DFT results

NaNCO (Cm) was studied in DFT-PBE, where its static dielectric constant κ equals 4.6. The (1 1 0) surface of zinc blende indium(III) phosphide (slab thickness = 18.7 Å) was studied in PBE0@PBE, where its calculated VBM–CBM gap equals 2.23 eV. Experimentally, bulk InP (F-43m) has a band gap of 1.35 eV (300 K). The (100) surface of Cd3F2Br4 (I4/mmm) (4.1 Å film) was studied in PBE+D4, where its ionization potential equals 6.57 eV. Within HSE06@PBE, a sheet of InGaSe2 (P-3m1) (3 layers) is found to have a calculated VBM–CBM gap of 1.49 eV. rock salt zinc(II) oxide was studied in PBEsol+D3, where its calculated smallest direct gap equals 2.566 eV. As measured, ZnO (P63mc) has a band gap of 3.3 eV (298 K). A neutral K-on-Lu antisite in KLuF4 (R-3m) (24-atom cell) was studied in DFT-PBEsol, where its calculated ε(lowest unoccupied) − ε(highest occupied) equals 0.000 eV. The (10-10) surface of tungsten mononitride (P6<sub>3</sub>mc, No. 186) (slab thickness = 7.5 Å) was studied in DFT-PBEsol, where its mean NN distance equals 1.972 Å, its film thickness t from the outermost nuclear positions equals 5.918 Å and its minimum atomic pair distance r<sub>min</sub> equals 1.917 Å. Within DFT-r2SCAN, a neutral In vacancy in spinel magnesium indate (28-atom supercell) (remark: doubtful) is found to have a net μ<sub>spin</sub> per cell of 3 μB. Within r²SCAN+rVV10, PtPdGeSi (P2<sub>1</sub>/m, No. 11) is found to have a density of states within about 0.4 eV of the Fermi energy of 0.254 states/eV per atom. Within DFT-HSE06, a substitutional Nb impurity at the Hf site (site 2 of 2) in Hf<sub>2</sub>ZrS<sub>3</sub>Se<sub>3</sub> (P3m1, No. 156) (x_Nb = 12.5%) is found to have a calculated maximum bandgap in the neighbourhood of the Fermi energy of 0.306 eV, a calculated ε(lowest unoccupied) − ε(highest occupied) of 0.000 eV, a net μ<sub>spin</sub> per cell of 1 μB and a maximum spin magnetic moment on a single atom of 0.683 μB. Within r²SCAN+D3(BJ)-ATM, neutral interstitial Ga in InGa<sub>3</sub>Sb<sub>4</sub> (Amm2, No. 38) (32-atom supercell) is found to have a calculated ε(lowest unoccupied) − ε(highest occupied) of 0.000 eV. ZrSiC<sub>2</sub> (Pmc2<sub>1</sub>, No. 26) was studied in DFT-PBE (remark: doubtful: the cell and its end members may not have kept one structure), where its formation energy referenced to the P63mc phases of SiC and ZrC equals 325.6 meV per atom.